Calculated properties

Within GGA-PBEsol, Ta₂Cr₃Cu (R3̄m) is found to have a volume per atom of 13.3 Å^3/atom. Hf₃In₅ (Pmmm) was studied in SevenNet-l3i5 (machine-learned potential), where its volume per atom equals 22.2 Å^3/atom.